Simulation summary

r2SCAN+D3(BJ)-ATM predicts that K2YTlI6 in R3 (remark: doubtful: it includes the strain energy of another functional's geometry) has a formation energy from the elements of -1.7 eV atom⁻¹. PBEsol gives PtCu3 in Pm-3m a DOS near EF (about ±0.2 eV) of 0.497 states/eV per atom and an average band velocity magnitude at EF of 5.492 10⁵ m/s. r2SCAN predicts that AgCd2InS4 in I-42m has a V/N of 25 Å³/atom. HSE06 predicts that CdInGaSe2Te2 in C2 (at 1 gigapascals) has a computed minimum direct band gap of 1.817 eV. optB88-vdW predicts that NbCo2Zn in Fm-3m ((001)-plane biaxial strain: +2.4%, cell clamped out of plane) has a net spin moment of 0.2 μB per atom. r2SCAN+D3(BJ) predicts that Ti4RhIn in P4/mmm has a DOS near EF (about ±0.2 eV) of 0.572 states/eV per atom. PBEsol+DMFT gives BaRhAsO6 in P312 a largest local d moment surviving at long times in the paramagnet of 1.278 μ_B and a maximum short-time (τ = 0) d-shell moment of 1.809 μ_B. rVV10 gives NbPt3S8 in P-3m1 (on the lattice of NbSn3S8) a DOS near EF (about ±0.4 eV) of 0.338 states/eV per atom.